First-principles data

Task: estimate the HSE06 on r2SCAN geometries result for Ge (Fd-3m) with Se on 3.12% of the Ge sites (1.4×10²¹ cm⁻³) (periodic array of neutral dopants, at the undoped r2SCAN lattice, no spin-orbit coupling, conduction band edge taken at L) (remark: not checked against measurements; its carriers are neither clearly free nor bound).
Answer: calculated mean energy of the in-gap dopant band (VBM = 0) 0.79 eV, calculated onset of the in-gap impurity band (VBM set to zero) 0.07 eV, calculated high-energy edge of the impurity band in the forbidden gap, measured from the top of the valence band 1.07 eV, occupancy of the in-gap impurity band 100 %, Se character of the in-gap impurity band 10 % and total projected weight of the in-gap impurity states on Se's neighbors 38 %

Task: estimate the DFT (r2SCAN) result for Zn-site-doped InGaZnO4 (R3m, Sb/(Sb + Zn) = 4 at.%, N_Sb = 4.9×10²⁰ cm⁻³) (crystalline, separate Ga and Zn layers, periodic dopants (q = 0, site sym. m), undoped r2SCAN cell, w/o SOC) (remark: not checked against measurements).
Answer: calculated mean energy of the in-gap dopant band (VBM = 0) 1.21 eV, calculated onset of the in-gap impurity band (VBM set to zero) 1.06 eV, calculated high-energy edge of the impurity band in the forbidden gap, measured from the top of the valence band 1.25 eV, occupancy of the in-gap impurity band 100 %, Sb character of the in-gap impurity band 28 % and total projected weight of the in-gap impurity states on Sb's neighbors 48 %

Task: estimate the HSE06 on r2SCAN geometries result for In2O3 (Ia-3) at a substitutional Bi doping level of 1.9×10²¹/cm³ (6.25% of In positions) (neutral dopants periodically arranged on sites of symmetry -3 with 6-fold oxygen coordination, undoped lattice constants from r2SCAN, SOC omitted) (remark: not checked against measurements; another form is close in energy, and other methods may prefer it).
Answer: calculated mean energy of the in-gap dopant band (VBM = 0) 1.22 eV, calculated onset of the in-gap impurity band (VBM set to zero) 0.81 eV, calculated high-energy edge of the impurity band in the forbidden gap, measured from the top of the valence band 1.29 eV, occupancy of the in-gap impurity band 100 %, Bi character of the in-gap impurity band 27 % and total projected weight of the in-gap impurity states on Bi's neighbors 59 %

Q: What does HSE06 on r2SCAN geometries give for Sb-doped α-Ga2O3 (R-3c) with 3.12% of the Ga sites substituted (1.3×10²¹ cm⁻³) (neutral dopants in a periodic supercell, undoped r2SCAN lattice parameters, without SOC) (remark: not checked against measurements)?
A: The calculated mean energy of the in-gap dopant band (VBM = 0) is 2.89 eV, the calculated onset of the in-gap impurity band (VBM set to zero) is 2.68 eV, the calculated high-energy edge of the impurity band in the forbidden gap, measured from the top of the valence band is 2.95 eV, the occupancy of the in-gap impurity band is 100 %, the Sb character of the in-gap impurity band is 36 % and the total projected weight of the in-gap impurity states on Sb's neighbors is 52 %.

Task: estimate the TASK on r2SCAN geometries result for diamond (Fd-3m) with 3.12% of the C atoms replaced by Ga (5.5×10²¹ cm⁻³) (neutral dopants in a periodic supercell, undoped r2SCAN lattice parameters, without SOC) (remark: not checked against measurements; its carriers are neither clearly free nor bound; the valence band edge is ill-defined).
Answer: calculated mean energy of the in-gap dopant band (VBM = 0) 0.17 eV, calculated onset of the in-gap impurity band (VBM set to zero) -0.55 eV, calculated high-energy edge of the impurity band in the forbidden gap, measured from the top of the valence band 0.95 eV, occupancy of the in-gap impurity band 59 %, Ga character of the in-gap impurity band 20 % and total projected weight of the in-gap impurity states on Ga's neighbors 32 %

Task: estimate the DFT (r2SCAN) result for P63mc ZnO containing 1.2×10²¹ cm⁻³ of Pb_Zn substitutional defects (2.78% of Zn sites) (neutral dopants in a periodic supercell, undoped r2SCAN lattice parameters, without SOC) (remark: not checked against measurements).
Answer: calculated mean energy of the in-gap dopant band (VBM = 0) 0.55 eV, calculated onset of the in-gap impurity band (VBM set to zero) 0.23 eV, calculated high-energy edge of the impurity band in the forbidden gap, measured from the top of the valence band 0.61 eV, occupancy of the in-gap impurity band 100 %, Pb character of the in-gap impurity band 22 % and total projected weight of the in-gap impurity states on Pb's neighbors 55 %

Task: estimate the TASK on r2SCAN geometries result for P63mc 4H-SiC with 1.56% substitution of C by Pb (7.6×10²⁰ cm⁻³) (dopants: neutral and periodic, site: hexagonal, neighbors: 4 Si, lattice: undoped r2SCAN, site symmetry: 3m, SOC: off) (remark: not checked against measurements; another form is close in energy, and other methods may prefer it).
Answer: calculated mean energy of the in-gap dopant band (VBM = 0) 1.03 eV, calculated onset of the in-gap impurity band (VBM set to zero) 0.81 eV, calculated high-energy edge of the impurity band in the forbidden gap, measured from the top of the valence band 1.36 eV, occupancy of the in-gap impurity band 100 %, Pb character of the in-gap impurity band 32 % and total projected weight of the in-gap impurity states on Pb's neighbors 20 %

Task: estimate the HSE06 on r2SCAN geometries result for InP (F-43m) with Sn on 6.25% of the P sites (1.2×10²¹ cm⁻³) (periodic array of neutral dopants, at the undoped r2SCAN+rVV10 lattice, no spin-orbit coupling) (remark: not checked against measurements; its carriers are neither clearly free nor bound; the valence band edge is ill-defined).
Answer: calculated mean energy of the in-gap dopant band (VBM = 0) 0.08 eV, calculated onset of the in-gap impurity band (VBM set to zero) -0.22 eV, calculated high-energy edge of the impurity band in the forbidden gap, measured from the top of the valence band 0.46 eV, occupancy of the in-gap impurity band 83 %, Sn character of the in-gap impurity band 25 % and total projected weight of the in-gap impurity states on Sn's neighbors 21 %

Task: estimate the LAK on r2SCAN geometries result for hexagonal SiC (4H, P6₃mc) with 1.3×10²¹ S atoms/cm³ occupying 2.78% of the C positions (ordered neutral dopants, h site next to 4 Si, undoped-host r2SCAN lattice, site symmetry Cs, no SOC) (remark: not checked against measurements; another form is close in energy, and other methods may prefer it).
Answer: calculated mean energy of the in-gap dopant band (VBM = 0) 2.20 eV, calculated onset of the in-gap impurity band (VBM set to zero) 1.93 eV, calculated high-energy edge of the impurity band in the forbidden gap, measured from the top of the valence band 2.42 eV, occupancy of the in-gap impurity band 100 %, S character of the in-gap impurity band 3 % and total projected weight of the in-gap impurity states on S's neighbors 24 %

Q: What does DFT (r2SCAN) give for oxygen-doped SiGe (F-43m) with a dopant concentration of 7.3×10²⁰ atoms/cm³ (3.12% of the germanium replaced) (ordered alloy, periodic array of neutral dopants, at the undoped r2SCAN lattice, site symmetry mm2, no spin-orbit coupling) (remark: not checked against measurements)?
A: The calculated mean energy of the in-gap dopant band (VBM = 0) is 0.50 eV, the calculated onset of the in-gap impurity band (VBM set to zero) is 0.26 eV, the calculated high-energy edge of the impurity band in the forbidden gap, measured from the top of the valence band is 0.77 eV, the occupancy of the in-gap impurity band is 0.0 %, the O character of the in-gap impurity band is 2 % and the total projected weight of the in-gap impurity states on O's neighbors is 40 %.

Q: What does TASK on r2SCAN geometries give for β-Ga2O3 (C2/m) with Bi on 1.67% of the Ga sites (6.3×10²⁰ cm⁻³) (periodic array of neutral dopants, site beside 6 O, at the undoped r2SCAN lattice, no spin-orbit coupling) (remark: not checked against measurements)?
A: The calculated mean energy of the in-gap dopant band (VBM = 0) is 1.35 eV, the calculated onset of the in-gap impurity band (VBM set to zero) is 1.32 eV, the calculated high-energy edge of the impurity band in the forbidden gap, measured from the top of the valence band is 1.36 eV, the occupancy of the in-gap impurity band is 100 %, the Bi character of the in-gap impurity band is 28 % and the total projected weight of the in-gap impurity states on Bi's neighbors is 61 %.

Q: What does HSE06 on r2SCAN geometries give for S-doped Si (Fd-3m, 3.12 at.% substitutional S, 1.5×10²¹ cm⁻³) (neutral dopants in a periodic supercell, undoped r2SCAN lattice parameters, without SOC) (remark: not checked against measurements; its carriers are neither clearly free nor bound)?
A: The calculated mean energy of the in-gap dopant band (VBM = 0) is 1.03 eV, the calculated onset of the in-gap impurity band (VBM set to zero) is 0.59 eV, the calculated high-energy edge of the impurity band in the forbidden gap, measured from the top of the valence band is 1.41 eV, the occupancy of the in-gap impurity band is 100 %, the S character of the in-gap impurity band is 13 % and the total projected weight of the in-gap impurity states on S's neighbors is 32 %.

Q: What does LAK on r2SCAN geometries give for zinc-doped cubic BN (space group F-43m), 6.25% B-site substitution, 5.3×10²¹ cm⁻³ (neutral dopants in a periodic supercell, undoped r2SCAN lattice parameters, without SOC) (remark: not checked against measurements; its carriers are neither clearly free nor bound; the valence band edge is ill-defined)?
A: The calculated mean energy of the in-gap dopant band (VBM = 0) is 0.19 eV, the calculated onset of the in-gap impurity band (VBM set to zero) is -0.15 eV, the calculated high-energy edge of the impurity band in the forbidden gap, measured from the top of the valence band is 0.57 eV, the occupancy of the in-gap impurity band is 60 %, the Zn character of the in-gap impurity band is 19 % and the total projected weight of the in-gap impurity states on Zn's neighbors is 41 %.

Task: estimate the TASK on r2SCAN+rVV10 geometries result for rhenium-doped 2H-WSe2 (P63/mmc) at a doping concentration of 2.0×10²¹ cm⁻³ (12.5% of W sites) (bulk van der Waals crystal, ordered neutral dopants, lattice fixed at undoped-host r2SCAN+rVV10 values, mm2 (C2v) site, without spin-orbit coupling) (remark: not checked against measurements; another form is close in energy, and other methods may prefer it; its carriers are neither clearly free nor bound).
Answer: calculated mean energy of the in-gap dopant band (VBM = 0) 1.11 eV, calculated onset of the in-gap impurity band (VBM set to zero) 0.68 eV, calculated high-energy edge of the impurity band in the forbidden gap, measured from the top of the valence band 1.54 eV, occupancy of the in-gap impurity band 50 %, Re character of the in-gap impurity band 36 % and total projected weight of the in-gap impurity states on Re's neighbors 17 %

Task: estimate the DFT (r2SCAN) result for Hf-doped MgZnO2 (Pmc2₁) with 3.12% of the Zn sites replaced by Hf (6.6×10²⁰ cm⁻³) (ordered-alloy model without spin-orbit coupling, periodic arrangement of neutral dopant atoms, undoped bulk r2SCAN cell dimensions) (remark: not checked against measurements).
Answer: calculated mean energy of the in-gap dopant band (VBM = 0) 2.85 eV, calculated onset of the in-gap impurity band (VBM set to zero) 2.46 eV, calculated high-energy edge of the impurity band in the forbidden gap, measured from the top of the valence band 2.96 eV, occupancy of the in-gap impurity band 100 %, Hf character of the in-gap impurity band 2 % and total projected weight of the in-gap impurity states on Hf's neighbors 1 %

Q: What does TASK on r2SCAN geometries give for hexagonal InN (P63mc) in which C substitutes for 2.78% of the In (dopant concentration 8.9×10²⁰ cm⁻³) (q = 0 dopants in a periodic supercell, undoped-host r2SCAN lattice parameters, site symmetry C_s, scalar-relativistic) (remark: not checked against measurements)?
A: The calculated mean energy of the in-gap dopant band (VBM = 0) is 0.33 eV, the calculated onset of the in-gap impurity band (VBM set to zero) is 0.27 eV, the calculated high-energy edge of the impurity band in the forbidden gap, measured from the top of the valence band is 0.36 eV, the occupancy of the in-gap impurity band is 100 %, the C character of the in-gap impurity band is 0.0 % and the total projected weight of the in-gap impurity states on C's neighbors is 58 %.